EAM (force field) gives Au7Ni2 (space group P-31m) (-1.5% uniaxial strain along [1-100]) a cell volume per atom of 15.8 Å^3/atom.
r2SCAN meta-GGA predicts that Sc3Hf2N4 (space group No. 166) (+1% [0001] uniaxial strain) has a mean lateral strain ε_lat of -0.141 %.